Simulation summary

Within PBEsol ΔSCF on r²SCAN+rVV10 geometries, a surface O atom (bonded to H and Si, and to Hf of the adsorbate; level with the adsorbate-free surface's top heavy atom) beside the adsorbed product of the step O-Hf(C5H5)(NMe2)2* + H2O → O-Hf(NMe2)2(OH)* + CpH (earlier: HfCp(NMe2)3 binds at O-H and loses NMe2 as HNMe2) on α-cristobalite SiO2 (101) with silanol number α_OH = 4.9 nm⁻² (single silanols) (θ = 0.61 nm⁻²) (remark: its lab check passed, but had no case like this; the product may have lower forms) is found to have an E_B(O 1s) (adsorbate-free surface E_vac = 0, calibrated to one experimental line) of 539.24 eV and an O 1s core-level shift with respect to the substrate line of 1.30 eV.